DFT results

Crystal, Functional, Remark, Result
the reaction CH2CHC(C)O* → CHCHC(C)O* + H* on Mo(321), rev-vdW-DF2, this method missed its lab check, energy barrier for the surface reaction from the adsorbed initial state 0.32 eV
Ti(C6H6)2* → Ti(C6H6)* + C6H6* on Al-terminated γ-TiAl(110), optB88-vdW//rev-vdW-DF2, the same calculation in rev-vdW-DF2 missed its lab check; the saddle is mainly another motion than the bond's breaking, "energy barrier for the surface reaction from the adsorbed initial state 1.06 eV; Ea,app (from the gas-phase reactant) 0.23 eV"